insertion reaction HfF$_{4}$ + SiHCl → Hf(SiHClF)F$_{3}$ in the gas phase | ωB97X-D3(BJ) (remark: an atom bridges the metal and another atom in the product) | Hirshfeld charge of the hafnium atom in the product 0.80 e | Hirshfeld charge of the silicon atom in the product 0.29 e